Simulation summary

Formula  Symmetry  Case  Method  Remark  Result
4H-SiC  P63mc  As on Si's site next to a vacancy of C, on the hexagonal site of Si and the quasi-cubic site of C, net spin 0 μB at charge +3 and 1 μB at charge +2  HISS  the pair isn't bound at some charges; this method missed its lab check  transition level ε(3+/2+) measured from the VBM 1.11 eV; transition level ε(3+/2+) measured down from the CBM 2.57 eV
H/Si(111) at a coverage of one H on every top-layer Si atom  -  etch step (*Si)GeF3 + H2O(g) → *SiH + GeF3(OH)(g) (H2O breaking the last Ge-Si back bond), 1.15 nm² slab model  transition-state theory on r2SCAN+rVV10  this method missed its lab check on barriers  log10 of the elementary-step rate per free surface site in s⁻¹ from the gas at p = 1 Torr and T = 25 °C -27.5; log10 of the elementary-step rate per free surface site in s⁻¹ from the gas at p = 1 Torr and T = 250 °C -14.8; log10 of the elementary-step rate per free surface site in s⁻¹ from the gas at p = 1 Torr and T = 600 °C -7.9; log10(k/s⁻¹) for barrier crossing from the adsorbed state at 25 °C -22.5; log10(k/s⁻¹) for barrier crossing from the adsorbed state at 250 °C -7.6; log10(k/s⁻¹) for barrier crossing from the adsorbed state at 600 °C 0.3
ZB gallium monoarsenide  -  Na_Ga, q = -2, without phonon-carrier scattering  HSE06 (partly with r2SCAN force constants) + T-matrix and Boltzmann transport  the same calculation in r2SCAN missed its lab check on dopants that give free carriers; the defect's scattering is probably a little low  threshold defect concentration (10% decrease in lattice thermal conductivity κ_lat, 300 K) 3.2e+18 cm⁻³; threshold defect concentration (50% decrease in lattice thermal conductivity κ_lat, 300 K) 7.3e+19 cm⁻³
amorphous InGaZnO4  -  O atom (bonded to 1 In and 3 Zn; 3.04 Å from the defect) at an O vacancy holding one H (charge +1; as H on metal; the missing O was bonded to 1 Ga and 3 Zn; nearest metals Zn at 1.8 Å, Zn at 1.9 Å, Zn at 2.6 Å, Ga at 3.0 Å and In at 3.4 Å)  LAK on r2SCAN geometries  such values missed their lab check; a learned potential made the glass  ¹⁷O quadrupolar coupling constant C_Q -1.87 MHz
GaF3 (01-12) facet at its site of sixfold coordination  -  reaction Ga* + 3 F* + 3 Al(CH3)3(g) → Ga vacancy + Ga(CH3)3(g) + 3 AlF(CH3)2(g) at a top Ga atom (originally bonded to 6 F), A = 2.01 nm² per surface cell  RPBE//r2SCAN+rVV10  r2SCAN+rVV10 missed its lab check on which materials etch  overall energy of reaction per atom etched -1.25 eV
amorphous In-Ga-Zn oxide (In:Ga:Zn = 1:3:2)  -  Ga atom (neighbours O at 1.80, 1.84 and 1.84 Å; nearest metal Ga at 3.01 Å; 1.86 Å from the defect) with the most spin in its sphere at an O vacancy (charge +1; the missing O was bonded to 1 In and 2 Ga; nearest metals Ga at 1.8 Å, Ga at 1.9 Å, In at 2.7 Å, Zn at 3.4 Å and In at 3.5 Å)  LAK on r2SCAN geometries  a learned potential made the glass; this form is never the stable one in HSE06  atomic s spin population ρ_s in the PAW sphere 0.043 electrons; on-site p spin magnetisation within the PAW radius 0.070 electrons; n_d↑ − n_d↓ in the atom's PAW sphere 0.012 electrons
reaction Ru(CH3)Cp(CO)2(g) + 3 N2H4(g) → Ru(s) + 6 HCN(g) + 2 CO(g) + 7 H2(g)  -  -  r2SCAN+rVV10//rev-vdW-DF2  this method missed its lab check, putting depositions too far uphill  E_elec(products) − E_elec(reactants) 9.71 eV; Gibbs free energy of reaction at 200 °C and 1 bar partial pressure of each gas 0.39 eV; Gibbs free energy of reaction at 300 °C and 1 bar partial pressure of each gas -1.13 eV; Gibbs free energy of reaction at 400 °C and 1 bar partial pressure of each gas -2.68 eV
Si(NH2)3(NHSiH3) + H2O → SiH3(NH2) + Si(OH)(NH2)3 (in water)  -  solutes in molecular (undissociated) form, 1 M in pure water, implicit solvation only  DLPNO-CCSD(T)/CBS//B3LYP-D4 plus ωB97M-V/SMD solvation  checked against only a few measurements  Δ_rG(25 °C) -38.2 kJ mol⁻¹
wurtzite ZnO  P63mc  vacancy of Zn next to interstitial H, in its lowest form at each charge  HSE06 hybrid DFT  not checked against measurements  defect level E(0/-1) − E_v, hydrostatic strain with ΔV/V₀ = -1.5% 0.664 eV; defect level E(0/-1) − E_v, hydrostatic strain with ΔV/V₀ = +1.5% 0.727 eV; thermodynamic transition level ε(0/-1) relative to the valence band maximum under -2% biaxial strain in the (001) plane 0.631 eV; thermodynamic transition level ε(0/-1) relative to the valence band maximum under +2% biaxial strain in the (001) plane 0.761 eV; CTL (0/-1) from the valence band edge at -1% strain, [100] uniaxial loading, most favourable orientation 0.673 eV; CTL (0/-1) from the valence band edge at +1% strain, [100] uniaxial loading, most favourable orientation 0.691 eV
Pd/Si-terminated Fe2P-type Pd2Si(0001) under a thin melt-quenched TiN layer  -  layer of 44 atoms per nm², mean of 2 samples, cut with its top layer 1.75 Å above the next (Pd/Si) layer, termination variant 1, 145 Å² surface cell  r2SCAN meta-GGA  a learned potential made the layer  d_Pd-N (mean, added atom–substrate bonds) 2.27 Å; d_Pd-Ti (mean, added atom–substrate bonds) 2.96 Å; d_Si-N (mean, added atom–substrate bonds) 1.84 Å; d_Si-Ti (mean, added atom–substrate bonds) 2.85 Å
aqueous cleavage of the B-N bond of B(NH2)(OH)-NHB(NH2)2 (a cluster model of boron nitride) by F⁻  -  with 3 extra explicit water molecules and 1 M etchant, via an associative route  PBE0-D3(BJ)/SMD//B3LYP-D4  this method missed its lab check  Gibbs free energy of the product complex relative to the separated reactants at 25 °C 31.4 kJ mol⁻¹
the reaction SiOC(CH3)(CHC(CH3)(O))* → acac* + Si* on Mo(321)  -  acac: acetylacetonate  harmonic transition-state theory on r2SCAN+rVV10//rev-vdW-DF2  the same calculation in rev-vdW-DF2 missed its lab check on barriers  log₁₀ of the forward rate constant k_f (s⁻¹) at 200 °C 12.1; log₁₀ of the forward rate constant k_f (s⁻¹) at 300 °C 12.2; log₁₀ of the forward rate constant k_f (s⁻¹) at 400 °C 12.2; 300 °C reverse rate constant per site at unit coverages, log10(k/s⁻¹) 5.6
the gas-phase dissociative ionization e⁻ + ZnMe → Zn + CH3⁺ + 2 e⁻  -  -  B2GP-PLYP-D3(BJ)//ωB97X-D3(BJ)  not checked against measurements  thermochemical threshold at 0 K 10.39 eV
wurtzite Al0.67Sc0.33N with substitutional Ca (4.17% of cations) and substitutional O (4.17% of anions)  -  unstressed, disorder represented by a single Al30Sc16Ca2N46O2 quasirandom cell  DFT-LDA  the same calculation in r2SCAN+rVV10 missed its lab check  in-plane optical dielectric constant (perpendicular to c) 5.38; optical dielectric constant along the c-axis 5.66
gaseous SiMe(OEt)2  -  name: diethoxo(methyl)silicon  binary-encounter-Bethe (BEB) theory on Hartree-Fock orbitals with an ωB97M-V threshold  not checked against measurements  Maxwellian electron-impact ionization rate coefficient at T_e = 2 eV 6e-16 m³/s; Maxwellian electron-impact ionization rate coefficient at T_e = 3 eV 3.7e-15 m³/s; Maxwellian electron-impact ionization rate coefficient at T_e = 5 eV 2.2e-14 m³/s; Maxwellian electron-impact ionization rate coefficient at T_e = 10 eV 1.2e-13 m³/s
Si (Fd-3m) substitutionally doped with 1.5×10²¹ cm⁻³ Sb (3.12 at.%)  -  periodically repeated neutral dopants, lattice constants fixed at the undoped r2SCAN values, no SOC  TASK on r2SCAN geometries  not checked against measurements  number of delocalised electrons contributed per dopant 1